Calculated properties

Formula & Case & Method & Remark & Segregation energy from the film's middle (negative if favorable) [eV per Sc] \\
\hline
unsupported (10$\bar{1}$0) nanosheet of 6 cation layers taken from the wurtzite polymorph of GaN (P6_3mc) & unpassivated slab, 2×1 in-plane supercell, 1 Sc in place of Ga per 33 Å², dopants in the outermost cation plane & r²SCAN+rVV10 & this method missed its lab check & -0.416 \\
a free-standing (110) film of 6 cation layers cut from rutile (P42/mnm) TiO2 & 2×1 cell, bare, doped with 2 Sc for Ti and 1 O vacancy per 38 Å² cell, dopants in the second cation layer & LDA on r²SCAN+rVV10 geometries & the same calculation in r2SCAN+rVV10 missed its lab check & -0.268 \\